With r²SCAN, we obtain for cubic AuCd (I2$_{1}$3) a net moment of 0.0 μB/atom.
Calculations on trigonal KI$_{7}$O$_{18}$ (P3) with r2SCAN+rVV10 yield a density of 5.02 g/cm³, an energy above competing phases of 44 meV/atom and a cohesive energy of 2.80 eV/atom.